Simulation summary

According to DFT (r2SCAN), H diffusion along the coincidence interface of Cu(111) with Ta-terminated trigonal Ta2N(0001) (13:9 heterointerface supercell, azimuthal angle 13.9°, misfit strain of -1.2% and -1.2% accommodated in Ta$_2$N) (remark: this method missed its lab check; an idealized interface) has a relative energy of substitutional H, referenced to the most stable H state there of 0.43 eV and an interstitial hydrogen energy relative to the most stable hydrogen state there of 0.00 eV. At the DFT (r2SCAN) level, a Ga atom (bonded to 4 O; 3.40 Å from the defect) at interstitial H (charge -1; as H on metal; nearest metals In at 1.8 Å, In at 2.2 Å, In at 2.5 Å, Ga at 3.0 Å and Ga at 3.2 Å) in non-crystalline In-Ga oxide of metal composition In:Ga = 1:1 (remark: not checked against measurements; a learned potential made the glass; usually not the lowest form at this charge; without the cell's charged background, about 0.2 eV higher per unit of positive charge; with the core hole its sign may differ) shows an initial-state ΔBE(Ga 1s) vs. the Ga mean in the defect-free film of 0.27 eV and an initial-state gallium 1s core-electron binding energy minus that of the same atom without the defect of -0.20 eV. According to HSE06 ΔSCF on r2SCAN+rVV10 geometries, a Cl atom (in Cl3Si; bonded to Si; one of 3 alike) of the adsorbed product of the step O-H* + SiCl4 → O-SiCl3* + HCl on hydroxyl-covered anatase TiO$_2$(001) with a terminal OH density of 4.7 × 10¹⁴ cm⁻² (adsorbed at an areal density of 0.78/nm²) (remark: its lab check passed, but had no case like this; the real surface's full reconstruction is left out; the product may have lower forms) has a Cl 2p3/2 core ionization energy (relative to the vacuum level of the surface with no adsorbate, calibrated using one experimental peak) of 205.61 eV. According to PW6B95-D3(BJ)//ωB97X-D3(BJ), the ligand-exchange pathway from Rh(CH$_2$CHCH$_2$)$_3$ + Zn(C$_2$H$_5$)$_2$ to Rh(CH$_2$CHCH$_2$)$_2$(C$_2$H$_5$) + Zn(CH$_2$CHCH$_2$)(C$_2$H$_5$) in the gas phase (remark: not checked against measurements) has a ΔH$_{rxn}$ at 298 K of 52.7 kJ/mol. According to ωB97M-V/SMD//B3LYP-D4, the fifth transition state in the aqueous cleavage of the Si-H bond of SiH2(NH2)-H (a cluster model of hydrogen-rich nitride or polysilazane) by F⁻ (3 further explicit waters, etchant at 1 mol/L, associative path; at this point: 2 H transfers) has a central Si atomic charge (IAO) of 1.39 e and a net atomic charge of the leaving H from IAO population analysis of -0.48 e. According to hybrid DFT (HSE06), the Nb$_\text{Hf}$–V$_\text{O}$ pair in monoclinic HfO$_2$ (No. 14) (energetically preferred configuration in each charge state) (remark: the supercell may bias an open shell's anisotropy; not checked against measurements) has a ΔE$_f$ (q = 0) at a hydrostatic volume change ΔV/V$_0$ = -1.5% of -60 meV, a ΔE$_f$ (q = 0) at a hydrostatic volume change ΔV/V$_0$ = +1.5% of 52 meV, a change in defect formation energy at -2% biaxial strain in the (001) plane for charge state 0 of -142 meV, a change in defect formation energy at +2% biaxial strain in the (001) plane for charge state 0 of 33 meV, a formation energy change ΔE$_{form}$ of the defect in charge state 0 (uniaxial stress ∥ [100], -1% strain) of -13 meV and a formation energy change ΔE$_{form}$ of the defect in charge state 0 (uniaxial stress ∥ [100], +1% strain) of 10 meV. At the harmonic transition-state theory on RPBE//rev-vdW-DF2 level, the reaction N2H4* + F* → NH2NH* + HF* on Ir(100) shows a log10 of the site-normalized backward rate constant in s⁻¹ at unit coverages, 300 °C of 9.0. According to RPBE//rev-vdW-DF2, the dissociation of Ru(acac)3* into Ru(acac)2* and acac* on Ru(0001) with 5.0 preadsorbed O atoms per nm² (1.59 nm² cell, acac: acetylacetonate) (remark: the barrier may be far too high, as the path may not begin at the reactant's lowest pose; DFT didn't follow the whole path; the reactant is unbound in this method, so this means little) has an E$_{TS}$ − E$_{IS}$, with the adsorbed reactant as initial state of 0.87 eV. At the DD-r2SCAN level, the As$_\text{Si}$–C$_\text{O}$ pair in α-quartz O$_2$Si (overall spin moment 2 μB when the defect charge is +3, 1 μB when it is +2, metastable arrangement when it is +2) (remark: it has rearranged away from the named sites; one charge is never the lowest (negative U); the same atoms are lower as another defect; the spin is unsure; the pair isn't bound at some charges; an unsure charge correction; such values missed their lab check) shows a vertical transition energy for radiative electron capture, initial charge state +3 of 6.11 eV, a vertical electron photoionization energy of the defect in charge state +2 of 9.48 eV, a vertical emission energy for recombination of a valence band hole with the defect in charge state +2 of 1.10 eV and an optical ionization energy (vertical) for hole detrapping from charge +3 of 4.47 eV. According to DFT (r2SCAN), an In atom (bonded to 5 O at 2.08 to 2.42 Å) in non-crystalline In-Zn oxide of metal composition In:Zn = 5:1 (no defects, quench #3) (remark: such values missed their lab check, which had only other elements; a learned potential made the glass) has a nuclear quadrupole interaction constant C_Q(¹¹⁵In) of -132 MHz and an electric-field-gradient (EFG) asymmetry η of 0.75. At the r2SCAN+rVV10 on rescaled rev-vdW-DF2 geometries level, a layer of atomic H on the Pd(111) surface (H coverage of 15.1 atoms/nm²) (remark: the same calculation in rev-vdW-DF2 missed its lab check on pure metals) shows a mean adsorption energy of H per atom, gas-phase ½ H$_2$ reference, negative if exothermic of -0.61 eV. At the HISS level, oxygen vacancy with incorporated fluorine near the interface between amorphous HfO$_2$ and the amorphous Al$_2$O$_3$ beneath it (within non-crystalline HfO$_2$, 0.9 Å from interface no. 1) (remark: one site in one model; the defect moves or rebonds away from this site; a lower structure may be missing; not checked against measurements) shows a passivation reaction energy referenced to F$_2$ molecules, with the Fermi level at mid-gap of amorphous HfO$_2$ (negative = exothermic) of -4.33 eV and a passivation reaction energy at the midgap Fermi level of amorphous HfO$_2$, HF consumed and 1/2 H$_2$ formed (negative if exothermic) of -1.28 eV.